Calculated properties

Compound & Symmetry & System & Functional & Remark & Result \\
\hline
Y5InSe4 & I4/m & - & DFT (PBEsol) & - & incompressibility 76 GPa \\
Cu3Si & Pmmn & Ag substituting for Cu (site 1 of 2), 1 in 24 & HSE06 hybrid DFT & doubtful: it includes the strain energy of another functional's geometry & substitution energy E$_{sub}$ 0.70 eV \\
Ga$_7$N$_3$Sb$_3$As & No. 1 & - & PET-OMAD-S (machine-learned potential) & - & Voigt–Reuss–Hill shear modulus 44.49 GPa; polycrystalline Young's modulus (Hill) 113.7 GPa; highest Γ-point phonon frequency of the simulation cell 509.5 cm^-1; mixing energy relative to Ga$_7$N$_3$As$_4$ and Ga$_7$N$_3$Sb$_4$ in the R3 structure 9.290 meV/atom; Hill-averaged Poisson ratio 0.278; v$_L$ (polycrystal) 4.842 km s⁻¹ \\
SrCuTaS4 & P21/m & Mg substituting for Cu, 1 in 4 & BLYP & doubtful: it includes the strain energy of another functional's geometry & substitution energy E$_{sub}$ -0.70 eV \\